Computed values

We ran r2SCAN on a (201) slab of lithium cadmium oxide Li2Cd2O3 (C2/m, monoclinic) and found that its ionisation energy is 4.23 eV.